Within r2SCAN+rVV10, YTe5 [Cmcm] is found to have an ωp of 3.49 eV, a vF,rms of 8.27 ×10⁵ m/s, a ρ·λ of 34.9 ×10⁻¹⁶ Ω m², a lowest Drude plasma frequency of 0.28 eV, a largest intraband plasma frequency of 4.89 eV and a resistivity–mean free path product along the best axis of 17.5 ×10⁻¹⁶ Ω m². Within r2SCAN+U, PuCd2Cs3Br9 [P-3m1, no. 164] is found to have a calculated band gap Eg of 0.00 eV. Rh4SiAs3 [Pm, no. 6] was studied in DFT-r2SCAN, where its zz component of the Si electric-field-gradient tensor in its principal axis system equals 3.78 ×10²¹ V/m² and its electric field gradient asymmetry η at the silicon nucleus equals 0.78. Within DFT-r2SCAN, Ga3Ni2Sc [P6/mmm, no. 191] is found to have a ⟨V_Bader⟩(Sc) of 12.0 Å^3, a ⟨V_Bader⟩(Ni) of 14.2 Å^3 and a ⟨V_Bader⟩(Ga) of 15.6 Å^3. C18H14N4O6Zn [P-1] was studied in r2SCAN+rVV10, where its calculated band gap Eg equals 1.46 eV. Within DFT-r2SCAN, Al16Ir7Mg6 [Fm-3m, no. 225] is found to have an abs. cross section per particle volume (small sphere in water, 400–700 nm) of 21 μm²/μm³ and an abs. cross section per particle volume (small sphere in water, 700–1350 nm) of 5.4 μm²/μm³. Within DFT-r2SCAN, LiSbSiO5 [C2/c] is found to have a ΔE_hull of 2 meV/atom, a cohesive energy (E_coh) of 5.16 eV/atom, a density ρ of 4.24 g cm⁻³ and a formation energy with SOC of -2.284 eV/atom. Within DFT-r2SCAN, Ti2RhIr [Fm-3m] is found to have a V/N of 14.9 Å³/atom. Within DFT-r2SCAN, Mn6W6C [Fd-3m, no. 227] is found to have a V/N of 13.0 Å³/atom. CdAg2GeTe3Se [Cm, no. 8] was studied in r2SCAN+rVV10, where its electron band mass equals 0.09 m_0. NpPb2K3Te6 [C2/m, no. 12] was studied in r2SCAN+rVV10 (remark: metallic, and in good metals electrons carry most of the heat), where its Pugh ratio (K/G) equals 2.03, its vl equals 2.84 km s⁻¹, its transverse sound velocity equals 1.55 km s⁻¹, its vm equals 1.72 km s⁻¹, its Debye temp. equals 155 K and its minimum lattice thermal conductivity equals 0.30 W m-1 K-1. Within DFT-r2SCAN, HfTiGe2Sb2 [P4mm] is found to have a ħω_p (intraband, unscreened) of 4.21 eV, a minimum unscreened ħω_p over polarizations of 2.46 eV, a position of the lowest plasmon resonance of 17.88 eV, a solar energy absorption of an opaque layer of 48 %, a visible transmittance T_vis at a film thickness of 10 nm of 17 % and a width of the hyperbolic frequency range of 0.00 eV. Ba7B4Se13 [C2/c, no. 15] was studied in r2SCAN+rVV10 shifted to the HSE06 gap, where its photon energy hν at the 1 per micron onset of direct absorption equals 3.02 eV, its calculated absorption edge offset above Eg equals 0.15 eV, its photon energy hν at the 10 per micron onset of direct absorption equals 3.36 eV, its direct absorption coefficient at 589 nm equals 0.00 per μm and its ideal solar conversion efficiency of a 0.5 micron thick PV cell without phonon-assisted absorption equals 4.3 %. Within DFT-r2SCAN, ZnBa3Si3 [Imm2, no. 44] is found to have a formation energy from the elements of -0.49 eV/atom. TlBr2F [C2/m, no. 12] was studied in r2SCAN+rVV10, where its ⟨V_Bader⟩(Tl) equals 18.2 Å^3, its ⟨V_Bader⟩(Br) equals 36.5 Å^3 and its ⟨V_Bader⟩(F) equals 17.6 Å^3. Within r2SCAN shifted to the HSE06 gap, Sr2PaO4 [Pbam] is found to have a long-wavelength index of refraction of 2.18, a high-frequency relative permittivity of 4.73, an optical birefringence (λ → ∞) of 0.365, a double refraction for 589 nm light of 1.485, a photon energy hν at the 1 per micron onset of direct absorption of 1.16 eV and a calculated absorption edge offset above Eg of 0.00 eV. Ag4AlF7 [C2/m] was studied in r2SCAN shifted to the HSE06 gap, where its calculated absorption edge offset above Eg equals 0.53 eV, its photon energy hν at the 10 per micron onset of direct absorption equals 5.34 eV, its direct absorption coefficient at 589 nm equals 0.00 per μm and its ideal solar conversion efficiency of a 0.5 micron thick PV cell without phonon-assisted absorption equals 4.9 %. Within DFT-r2SCAN, Sc6Pt13In4 [Im-3m] is found to have a real part of the dielectric function at 633 nm of 8.2 and an optical dielectric constant (imaginary part, 633 nm) of 23. Tl2HgPuS4 [P2/m] was studied in r2SCAN+rVV10, where its VB1–VB2 splitting in the spin channel of the VBM equals 0.35 eV. La2Pd4Sb3P [P-4m2] was studied in DFT-r2SCAN, where its partial DOS of La 5d states at EF per eV and La atom equals 0.34, its partial DOS of La 4f states at EF per eV and La atom equals 0.097, its partial DOS of Pd 4d states at EF per eV and Pd atom equals 0.22, its partial DOS of Sb 5s states at EF per eV and Sb atom equals 0.024, its partial DOS of Sb 5p states at EF per eV and Sb atom equals 0.33 and its partial DOS of P 3p states at EF per eV and P atom equals 0.25. NiTlO3 [P2_1/c, no. 14] was studied in r2SCAN+U shifted to the HSE06 gap, where its long-wavelength index of refraction equals 3.27, its high-frequency relative permittivity equals 10.7, its n(589 nm) equals 3.33, its optical birefringence (λ → ∞) equals 0.114, its double refraction for 589 nm light equals 0.686 and its photon energy hν at the 1 per micron onset of direct absorption equals 1.56 eV. Within r2SCAN+rVV10, CaPb2SnS4 [P2/m] is found to have an electron DOS effective mass of 0.21 m_0, an electron effective density of states (Nc) at 300 K of 2.4e+18 per cm³, an energy difference between the first and second conduction bands of 0.23 eV, an effective mass of a hole (m*h) of 0.098 m_0, an effective hole mass for density of states calculations of 0.090 m_0 and a hole effective density of states (Nv) at 300 K of 6.8e+17 per cm³. C16H12Cl2CoN8 [P-1] was studied in r2SCAN+rVV10, where its bulk modulus B0 equals 20 GPa. Within r2SCAN+rVV10, Mn2TaSe6 [C2/m] is found to have an elastic modulus c11 of 41.6 GPa, an elastic modulus c12 of 22.7 GPa, an elastic modulus c13 of 26.4 GPa, an elastic modulus c22 of 111 GPa, an elastic modulus c23 of 16.4 GPa and an elastic modulus c33 of 88.3 GPa.